| Compound | Case | Method | Remark | Stable charge state at the Si VBM [e] | Stable charge state at the Si CBM [e] |
|---|---|---|---|---|---|
| interstitial H near the Si(001)/Al₂O₃ interface | 1.5 Å into the amorphous Al2O3 from interface 2, the lower (001) face of Si against Al2O3, bonded to 1 O at charge +1, bonded to 1 Si at charge -1 | TASK | one site in one model; shallow levels aren't counted; its depth differs with its charge | 1 | -1 |
| an N vacancy near the interface of Si3N4 on Si(111) | 4.2 Å into the amorphous Si3N4 from interface 2, at a site bonded to 3 Si | TASK | one site in one model; shallow levels aren't counted; includes a wider rearrangement of the stack | 1 | 0.00 |
| SiO₂/Si(110) interface (model 2) | Si dangling bond (backed by three Si, a centre of the Pb family) near the interface, z = 1.2 Å into Si, with z = 0 at interface 1 | HISS | one site in one model; shallow levels aren't counted | 1 | -1 |
| an N vacancy near the interface of Si2N2O on Si(001) | 3.2 Å into the amorphous Si2N2O from interface 2, at a site bonded to 3 Si | r2SCAN | one site in one model; shallow levels aren't counted | 1 | -1 |
| a Si dangling bond (backed by two Si and one O) near the interface of Hf0.5Zr0.5O2/SiO2 on Si(001) | 0.5 Å into the Si from interface 4, the lower (001) face of Si against SiO2 | HISS | one site in one model; shallow levels aren't counted | 1 | 0.00 |
| a Si dangling bond (backed by two Si and one O) near the interface of HfSiO4 on Si(001) | 0.7 Å into the Si from interface 1, the upper (001) face of Si against HfSiO4 | HISS | one site in one model; shallow levels aren't counted | 1 | -1 |
| interstitial H near the Si(001)/Si₄O₅N₂ interface | 0.5 Å from interface 1 in a-Si₄O₅N₂, bonded to 1 Si for q = +1 and to 1 Si for q = -1 | HISS | one site in one model; shallow levels aren't counted; includes a wider rearrangement of the stack | 1 | -1 |
| a Si dangling bond (backed by three Si) near the interface of HfO2 on Si(001) | 0.6 Å into the Si from interface 1, the upper (001) face of Si against HfO2 | r2SCAN | one site in one model; shallow levels aren't counted | 0.00 | -1 |
| Si dangling bond back-bonded to three Si atoms near the interface of a Si(001)/SiO₂/ZrO₂ stack | 0.6 Å into the silicon from its upper (001) interface with SiO₂ (interface 1) | r2SCAN | one site in one model; shallow levels aren't counted | 0.00 | -1 |